First-principles data

r²SCAN run on tetragonal Zn3Pd (I4/mmm) finished: G = 41 GPa, tensile modulus = 111 GPa